copper in Fm-3m, ordered alloy with Ga substituting for 1 of 16 Cu atoms, charge-neutral Cu₁₅Ga supercell (Im-3m) under uniaxial tensile stress along [110] / RPBE / true stress at 1% tensile strain: 1.14 GPa / true stress at 2.5% tensile strain: 2.46 GPa / true stress at 5% tensile strain: 3.75 GPa / true stress at 6.2% tensile strain: 4.08 GPa / true stress at 7.5% tensile strain: 4.20 GPa / true stress at 8.8% tensile strain: 4.08 GPa
ruthenium metal in P6₃/mmc, [2-1-13] tensile deformation with full transverse and shear relaxation / DFT (r2SCAN) (remark: past the first instability in r2SCAN) / true stress at 7.5% tensile strain: 28.6 GPa / true stress at 8.8% tensile strain: 30.6 GPa / true stress at 10% tensile strain: 31.9 GPa / true stress at 11.1% tensile strain: 32.1 GPa / true stress at 12.5% tensile strain: 31.6 GPa / true stress at 15% tensile strain: 25.7 GPa
tungsten carbide in P-6m2, isostructural with WC, tensile axis [0001], superposed isotropic pressure held at 8 GPa, remaining stresses relaxed, stress and strain with respect to the hydrostatically compressed crystal / DFT (r2SCAN) / true stress at 1% tensile strain: 9.59 GPa / true stress at 2.5% tensile strain: 23.1 GPa / true stress at 5% tensile strain: 43.4 GPa / true stress at 7.5% tensile strain: 60.7 GPa / true stress at 10% tensile strain: 75.6 GPa / true stress at 12.5% tensile strain: 88.3 GPa
cadmium telluride in F-43m, [210] tensile deformation with full transverse and shear relaxation / DFT (r2SCAN) / true stress at 15% tensile strain: 4.58 GPa / true stress at 17.5% tensile strain: 5.03 GPa / true stress at 20% tensile strain: 5.34 GPa / true stress at 22.5% tensile strain: 5.46 GPa / true stress at 25% tensile strain: 5.50 GPa / true stress at 27.5% tensile strain: 5.42 GPa